Calculated properties

With rev-vdW-DF2, we obtain for H2O2 on Rh(111) in the presence of preadsorbed acac (1.9 ligands/nm²) (1.57 nm² cell, acac: acetylacetonate) (remark: an adsorbed state may be short-lived) a q_Bader(ads) of 0.04 e, a Δφ on adsorption of -0.14 eV and a highest harmonic wavenumber of the adsorbate of 3188 cm^-1.
With r²SCAN, we obtain for an O atom (bonded to 3 In and 1 Zn; 3.16 Å from the defect) at an O vacancy (charge +2; the missing O was bonded to 2 In and 2 Zn; nearest metals Zn at 2.1 Å, Zn at 2.3 Å, In at 2.4 Å, In at 2.4 Å and Zn at 2.8 Å) in amorphous In-Zn oxide (In:Zn = 1:2) (remark: such values missed their lab check; a learned potential made the glass; includes a lasting rearrangement of the glass) a ¹⁷O QCC (C_Q) of -3.16 MHz and an electric field gradient asymmetry parameter of 0.64.
Calculations on a Br atom (bonded to Al of the surface) of reacted HBr (split into Br (on Al) and H (on O)) on clean amorphous Al2O3 surface (areal coverage of 0.90 per square nanometer) with r2SCAN on r2SCAN+rVV10 geometries (remark: one small patch, and a learned potential made the glass; other products may be lower) yield a Bader atomic charge q(Br) in the electronic ground state of -0.80 e, a final-state partial charge on Br from Bader analysis, including the charge of the core hole of 0.06 e and an increase in the adsorbate's Bader electron population with the core hole (an overestimate of the charge transfer) of 0.14.
Calculations on the reaction Zr(NMe2)4 → Zr(NMe2)3* + NMe2* (dissociative adsorption) on bare m-ZrO2(-111) (lateral cell size 1.33 nm²) with r2SCAN+rVV10 yield a ZPE contribution to the adsorption energy of the intact reactant of -0.01 eV.
With r2SCAN-D4/SMD//B3LYP-D4, we obtain for the aqueous cleavage of the Si-N bond of Si(NH2)2(OH)-NHSiH3 (a cluster model of silicon nitride) by NH2OH (by its O) (3 further explicit waters, etchant at 1 mol/L, a second alternative to the lowest path found, associative path) (remark: this method missed its lab check; rough, as a constrained structure stands in for a saddle; ωB97M-V's Si-N barriers are far below those from measured etch rates) a ΔG‡(25 °C, largest rise from reactants or any earlier minimum) of 67.1 kJ mol⁻¹.
Calculations on the gas-phase reaction of ReF6 with (CH3)2NNH2 to form Re(CH3N(CH3)NH)F5 by proton transfer and HF elimination with r2SCAN-D4//ωB97X-D3(BJ) (remark: the same calculation in ωB97M-V missed its lab check on transition metals' reaction enthalpies; strong spin-orbit coupling is left out) yield a ΔH of reaction at 298 K of -86.2 kJ mol⁻¹.
Calculations on an In atom (bonded to 5 O at 2.12 to 2.18 Å) in amorphous In-Ga-Zn oxide (In:Ga:Zn = 10:1:1) (defect-free, quenched sample 6) with r²SCAN (remark: such values missed their lab check, which had only other elements; a learned potential made the glass) yield a ¹¹⁵In C_Q of 298 MHz and an electric field gradient asymmetry parameter of 0.44.
With transition-state theory on CCSD(T)//PBE0-D3(BJ), we obtain for the gas-phase reaction AlMe2Et → AlHMe2 + C2H4 (remark: not checked against measurements) a log10(k∞/s⁻¹) at 300 °C of -0.3 and a log10(k∞/s⁻¹) at 400 °C of 1.6.
With PBEsol on HSE06 geometries, we obtain for Ga on Si's site next to Ga on Si's site in alpha-quartz SiO2 (space group P3221) (charge -1, spin 1/2, about C1 symmetry, nucleus: Ga with 4 O at 1.77 to 1.92 Å, part of the defect, 1.92 Å from the atom with the most spin) a CQ(⁶⁹Ga) of 33.4 MHz and a net unpaired spin inside the atomic Voronoi polyhedron of -0.007 electrons.
Calculations on the reaction CH3OH* → CH3* + OH* on Mo(110) precovered with 7.1 CO per nm² (1.12 nm² cell) with rev-vdW-DF2 (remark: this method missed its lab check on clean surfaces' barriers; a lower path, on which other bonds change too, may exist; any barrier to entering the layer is left out) yield an apparent activation energy relative to the gas-phase reactant of 0.08 eV.
Calculations on AlP (F-43m) with Te replacing 3.12% of the P atoms (7.6×10²⁰ cm⁻³) (neutral dopants in a periodic supercell, undoped r2SCAN lattice parameters, without SOC) with HSE06 on r2SCAN geometries (remark: not checked against measurements) yield a Fermi energy above the conduction band edge for jellium doping of the pure host to the same electron density of 0.369 eV.
With harmonic transition-state theory on rev-vdW-DF2, we obtain for the reaction ZrCp2* + H* → Zr(Cp)* + CpH* on Al-terminated D023-ZrAl3(110) (remark: this method missed its lab check on barriers; the path may rise further; only an estimate, as no saddle converged) a log₁₀(k1/s⁻¹), forward step, per site with θ = 1 for each adsorbed reactant, T = 200 °C of -1.5, a log₁₀(k1/s⁻¹), forward step, per site with θ = 1 for each adsorbed reactant, T = 300 °C of 1.0, a log₁₀(k1/s⁻¹), forward step, per site with θ = 1 for each adsorbed reactant, T = 400 °C of 2.7 and a log10(k_rev/s⁻¹) at 300 °C, per site at unit coverages of 0.3.
With r²SCAN, we obtain for cadmium replacing gallium next to silicon replacing gallium in GaN (charge 0, C1 symmetry, atom: the defect's Si, with 4 N as neighbours) (remark: the defect has a further local mode, which wasn't calculated) an ωE (stiffest axis, all other atoms clamped) of 581 cm^-1, a ν̃_E (intermediate-stiffness axis, all other atoms fixed) of 532 cm^-1 and a lowest principal Einstein frequency of the atom with the rest of the lattice held fixed of 521 cm^-1.
With HSE06 on r2SCAN geometries, we obtain for an In atom (bonded to 6 O at 2.15 to 2.36 Å) in a-InGaZnO (In:Ga:Zn = 2:1:3) (pristine, quenched model 4) (remark: such values missed their lab check, which had only other elements; a learned potential made the glass) a ¹¹⁵In C_Q of 203 MHz.
Calculations on titanium replacing silicon next to fluorine in an interstitial position in 4H-SiC (space group P63mc, No. 186) (4H polytype, charge +1, on the Si site with 4 C at 1.88 to 1.89 Å, atom: Ti with 1 F at 1.86 Å, 4 C at 1.99 to 2.11 Å and 3 Si at 2.55 Å, part of the defect) with HSE06 ΔSCF on r2SCAN geometries (remark: such values missed their lab check, which had only other elements) yield a Ti 2p core-level binding energy shift relative to substitutional Ti on the Si site in charge state 0 of 0.27 eV.
With HSE06-D3(BJ)//r2SCAN+rVV10, we obtain for the etch step (*Si)GeBr3 + HBr(g) → *SiH + GeBr4(g) (HBr breaking the last Ge-Si back bond) on H/Si(111) at a coverage of one H on every top-layer Si atom (1.15 nm² slab model) (remark: r2SCAN+rVV10 missed its lab check on barriers) an Ea (from the adsorbed state) of 2.31 eV, a ΔE‡ measured from the separated reactants of 2.00 eV, a transition-state energy relative to the adsorbed products of 2.16 eV and an effective activation energy Ea,eff (largest rise from any state to any subsequent state, desorption included) of 2.31 eV.